According to r2SCAN meta-GGA, a neutral S vacancy (next to 1 Hg and 3 Zn) in HgZn2S2Se (R3m) (24-atom cell) has a mean outward shift of the defect site's first shell of neighbours of -0.149 Å and a largest shift of a host atom of 1.734 Å. At the r2SCAN meta-GGA level, the V_Rh[0] defect (next to 3 Ge and 8 Zn) in hexagonal Rh2Zn4GeSi (P-6m2, #187) (32-atom cell) shows a mean outward shift of the defect site's first shell of neighbours of -0.066 Å and a largest shift of a host atom of 0.238 Å. At the r2SCAN meta-GGA level, the La_Pd[0] defect (site 3 of 4) in tetragonal LaHf2Pd9 (P4/mmm, #123) (24-atom cell) shows a mean outward shift of the defect site's first shell of neighbours of 0.085 Å and a largest shift of a host atom of 0.151 Å. At the r2SCAN meta-GGA level, the In_Pd[0] defect (site 1 of 5) in tetragonal MgPd14In (P4/mmm, #123) (32-atom cell) shows a mean outward shift of the defect site's first shell of neighbours of 0.011 Å and a largest shift of a host atom of 0.018 Å. At the r2SCAN meta-GGA level, the Te_Se[0] defect in orthorhombic Pb2CdSe2Te (Immm, #71) (30-atom cell) shows a mean outward shift of the defect site's first shell of neighbours of 0.103 Å and a largest shift of a host atom of 0.123 Å. According to r2SCAN meta-GGA, a neutral Cu vacancy (next to 4 Ag and 7 Cu) in Ag2Cu7 (C2/m) (27-atom cell) has a mean outward shift of the defect site's first shell of neighbours of -0.035 Å and a largest shift of a host atom of 0.083 Å. At the r2SCAN meta-GGA level, the V_Y[0] defect in tetragonal YSc4 (I4/mmm, #139) (25-atom cell) shows a mean outward shift of the defect site's first shell of neighbours of -0.014 Å and a largest shift of a host atom of 0.293 Å. According to DFT (PBEsol), a neutral La vacancy in La2ScFeO6 (P-1) (30-atom cell) (remark: not the ground state) has a mean outward shift of the defect site's first shell of neighbours of 0.315 Å and a largest shift of a host atom of 0.660 Å. According to r2SCAN meta-GGA, the V_Pb[0] defect (site 3 of 8) in monoclinic Pb8S3Se3Te2 (Pm, #6) (32-atom cell) (remark: doubtful: the cells may differ in a second way, such as a distortion that only some of them made, so their differences needn't come from the stated change) has a mean outward shift of the defect site's first shell of neighbours of 0.056 Å and a largest shift of a host atom of 0.243 Å. At the r2SCAN meta-GGA level, the V_Al[0] defect (site 1 of 3) in rhombohedral GaAl7As4Sb4 (R3, #146) (32-atom cell) shows a mean outward shift of the defect site's first shell of neighbours of -0.160 Å and a largest shift of a host atom of 0.451 Å. At the r2SCAN meta-GGA level, a neutral Ni-on-Ti antisite in BaTiNiAs2 (I-4m2) (25-atom cell) shows a mean outward shift of the defect site's first shell of neighbours of -0.088 Å and a largest shift of a host atom of 0.108 Å. According to r2SCAN meta-GGA, a neutral Pd-on-Cu antisite in PdCuSn4 (Fmmm) (24-atom cell) has a mean outward shift of the defect site's first shell of neighbours of 0.026 Å and a largest shift of a host atom of 0.164 Å. According to r2SCAN meta-GGA, the B_Ga[0] defect (site 1 of 2) in trigonal GaBP2 (P3m1, #156) (32-atom cell) has a mean outward shift of the defect site's first shell of neighbours of -0.225 Å and a largest shift of a host atom of 0.231 Å. At the r2SCAN meta-GGA level, the V_Zn[0] defect (site 3 of 4) in monoclinic HfZr2NbZn8 (Cm, #8) (36-atom cell) shows a mean outward shift of the defect site's first shell of neighbours of -0.067 Å and a largest shift of a host atom of 0.105 Å. At the r2SCAN meta-GGA level, the Ru_Cu[0] defect (site 3 of 3) in tetragonal RuCu3Zn4 (P4/mmm, #123) (32-atom cell) shows a mean outward shift of the defect site's first shell of neighbours of 0.020 Å and a largest shift of a host atom of 0.054 Å. According to r2SCAN+rVV10, the V_S[0] defect in hexagonal tungsten sulfoselenide (P-6m2, #187) (24-atom cell) has a mean outward shift of the defect site's first shell of neighbours of -0.037 Å and a largest shift of a host atom of 0.040 Å. According to r2SCAN meta-GGA, the Zr_Sn[0] defect in cubic Zr6RhSn (Pm-3, #200) (32-atom cell) has a mean outward shift of the defect site's first shell of neighbours of -0.006 Å and a largest shift of a host atom of 0.028 Å. According to r2SCAN+D3(BJ), the V_Pb[0] defect (4-fold site) in trigonal PbZnS2 (P3m1, #156) (32-atom cell) has a mean outward shift of the defect site's first shell of neighbours of -0.044 Å and a largest shift of a host atom of 0.256 Å. According to DFT (PBEsol), the V_Ti[0] defect in rhombohedral Hf2Ti3Rh (R-3m, #166) (24-atom cell) has a mean outward shift of the defect site's first shell of neighbours of -0.022 Å and a largest shift of a host atom of 0.144 Å. At the r2SCAN meta-GGA level, the N_C[0] defect (next to 3 Ti and 3 W) in rhombohedral Ti4WC4N (R-3m, #166) (40-atom cell) shows a mean outward shift of the defect site's first shell of neighbours of 0.066 Å and a largest shift of a host atom of 0.142 Å. According to r2SCAN meta-GGA, the Ti_Ge[0] defect in hexagonal Ti6PtGe2 (P-62m, #189) (27-atom cell) has a mean outward shift of the defect site's first shell of neighbours of 0.065 Å and a largest shift of a host atom of 0.157 Å. At the DFT (PBEsol) level, the V_Se[0] defect (next to 4 Pb and 2 Sn) in triclinic Pb2SnSeTe2 (P1, #1) (24-atom cell) shows a mean outward shift of the defect site's first shell of neighbours of -0.047 Å and a largest shift of a host atom of 0.249 Å. At the r2SCAN meta-GGA level, the V_Ta[0] defect (next to 6 Co and 6 Ru) in monoclinic Ta2NbRu4Co5 (Pm, #6) (24-atom cell) shows a mean outward shift of the defect site's first shell of neighbours of -0.093 Å and a largest shift of a host atom of 0.248 Å. At the r2SCAN meta-GGA level, a neutral Cl vacancy (site 1 of 2) in Li2AgBiCl6 (R3) (30-atom cell) shows a mean outward shift of the defect site's first shell of neighbours of 0.208 Å and a largest shift of a host atom of 0.578 Å. At the r2SCAN meta-GGA level, the Mo_V[0] defect in rhombohedral TaVMoC2 (R3m, #160) (35-atom cell) shows a mean outward shift of the defect site's first shell of neighbours of 0.043 Å and a largest shift of a host atom of 0.047 Å. According to r2SCAN meta-GGA, the V_Al[0] defect (next to 8 Al and 4 Cu) in tetragonal TiCuAl6 (P4/mmm, #123) (32-atom cell) has a mean outward shift of the defect site's first shell of neighbours of -0.055 Å and a largest shift of a host atom of 0.109 Å. At the r2SCAN meta-GGA level, the V_Zn[0] defect (site 4 of 4) in monoclinic MgZn7O8 (C2, #5) (32-atom cell) shows a mean outward shift of the defect site's first shell of neighbours of 0.223 Å and a largest shift of a host atom of 0.243 Å. According to r2SCAN meta-GGA, the V_As[0] defect (8-fold site) in tetragonal Hf2GeAs3 (P-4m2, #115) (24-atom cell) has a mean outward shift of the defect site's first shell of neighbours of -0.083 Å and a largest shift of a host atom of 0.216 Å. According to r2SCAN meta-GGA, the Zn_Cd[0] defect (site 1 of 4) in trigonal Cd4HgZn3Se8 (P3m1, #156) (48-atom cell) has a mean outward shift of the defect site's first shell of neighbours of -0.162 Å and a largest shift of a host atom of 0.170 Å. According to r2SCAN meta-GGA, the V_Rh[0] defect in tetragonal TiRhCoIn (I-4m2, #119) (32-atom cell) has a mean outward shift of the defect site's first shell of neighbours of -0.081 Å and a largest shift of a host atom of 0.196 Å. At the r2SCAN meta-GGA level, a neutral Ni-on-Pt antisite in CoPtNi2 (P4/mmm) (32-atom cell) shows a mean outward shift of the defect site's first shell of neighbours of -0.046 Å and a largest shift of a host atom of 0.047 Å. According to r2SCAN meta-GGA, the V_Al[0] defect (site 2 of 6) in triclinic Al3PAsSb (P1, #1) (48-atom cell) has a mean outward shift of the defect site's first shell of neighbours of -0.201 Å and a largest shift of a host atom of 0.652 Å.